When Y–O bond cleavage in Y(OH)2(H2O)-OY(OH)2(H2O) (a cluster model of Y2O3) by HCl in aqueous solution (reactants plus 3 explicit H2O, preformed etchant complex conc. 1 M, incoming group attaches to the metal first) is calculated with r2SCAN-D4/SMD//B3LYP-D4 (remark: this method missed its lab check; the change with temperature is unreliable; the metal has fewer neighbors than in many solids, so may react far more easily than its film; the metal may hold too few waters; ωB97M-V's barriers on metals are below measured ones; forms with a further bridge, which can be much lower, were left out), the log10 of the pseudo-first-order Eyring rate constant per bond in s⁻¹ at 80 °C and 1 mol/L preassociated etchant is 5.5.

When the OH⁻-induced splitting of the Si–N bond of the water-solvated silicon nitride cluster SiF3-N(SiH3)2 (3 added explicit waters, c(etchant) = 1 mol/L, along the associative path) is calculated with DLPNO-CCSD(T)/CBS//B3LYP-D4 plus ωB97M-V/SMD solvation (remark: this method missed its lab check; the change with temperature is unreliable; ωB97M-V's Si-N barriers are far below those from measured etch rates), the per-bond log10 TST rate (rate in s⁻¹) for 1 M etchant at T = 80 °C is -1.2.

We ran r2SCAN-D4/SMD//B3LYP-D4 on acid-assisted Si–F hydrolysis of SiH3-F in water (acid: H3O⁺) (3 added explicit waters, c(etchant) = 1 mol/L, along the associative path) (remark: this method missed its lab check; the change with temperature is unreliable; probably too high, as the hydronium must stay beside the bond) and found that its per-bond log10 TST rate (rate in s⁻¹) for 1 M etchant at T = 80 °C is 1.3 and its per-bond log10 TST rate (rate in s⁻¹) for 1 M etchant at T = 160 °C is 2.1.

We ran LC-ωPBE-D3(BJ)/SMD//B3LYP-D4 on the aqueous cleavage of the Si-Si bond of SiH(SiH3)2-SiH3 (a cluster model of silicon) by HF with acetic acid (3 further explicit waters, etchant at 1 mol/L, its parts already together, associative path) (remark: this method missed its lab check; the change with temperature is unreliable) and found that its log10 of the pseudo-first-order Eyring rate constant per bond in s⁻¹ at 80 °C and 1 mol/L preassociated etchant is -8.9.

When the Si-O bond-breaking step in wet etching of low-k OSG (modeled by the Si(CH3)2(OH)-OH cluster) by HF plus H3O⁺ in water (3 extra explicit H2O, [preassociated etchant] = 1 M, direct route, no adduct) is calculated with r2SCAN-D4/SMD//B3LYP-D4 (remark: this method missed its lab check; the change with temperature is unreliable), the log10 of the pseudo-first-order Eyring rate constant per bond in s⁻¹ at 80 °C and 1 mol/L preassociated etchant is 3.0.

When the aqueous cleavage of the Ti-O bond of Ti(OH)3-OSi(OH)3 (a cluster model of a silicate of Ti) by F⁻ (3 further explicit waters, etchant at 1 mol/L, a path on which the metal first binds the new group) is calculated with ωB97M-V/C-PCM//B3LYP-D4 (remark: this method missed its lab check; the change with temperature is unreliable; the metal has fewer neighbors than in many solids, so may react far more easily than its film; the metal may hold too few waters; ωB97M-V's barriers on metals are below measured ones; forms with a further bridge, which can be much lower, were left out), the per-bond log10 TST rate (rate in s⁻¹) for 1 M etchant at T = 80 °C is 6.1.

When the aqueous cleavage of the Ti-N bond of Ti(OOH)(OH)2-NHTi(OH)3 (a cluster model of titanium nitride in peroxide) by H2O2 (keeping its O-O bond) (explicit solvation by 3 further H2O, 1 mol dm⁻³ etchant, mechanism in which the metal first coordinates the new ligand) is calculated with LC-ωPBE-D3(BJ)/SMD//B3LYP-D4 (remark: this method missed its lab check; the change with temperature is unreliable; the metal has fewer neighbors than in many solids, so may react far more easily than its film; the metal may hold too few waters; ωB97M-V's barriers on metals are below measured ones; forms with a further bridge, which can be much lower, were left out), the per-bond log10 TST rate (rate in s⁻¹) for 1 M etchant at T = 80 °C is 2.4.

When the aqueous cleavage of the Ga-O bond of Ga(OH)2(H2O)-OSn(OH)3 (a cluster model of an oxide of In, Ga, Zn or Sn, such as IGZO or ITO) by water (+3 explicit H2O, pure H2O, hydrolysis) is calculated with r2SCAN-D4/SMD//B3LYP-D4 (remark: this method missed its lab check; the change with temperature is unreliable; the metal has fewer neighbors than in many solids, so may react far more easily than its film; the metal may hold too few waters; ωB97M-V's barriers on metals are below measured ones; forms with a further bridge, which can be much lower, were left out), the log10 of the Eyring rate constant per bond (s⁻¹) in pure water at 80 °C is 8.9 and the log10 of the Eyring rate constant per bond (s⁻¹) in pure water at 160 °C is 9.7.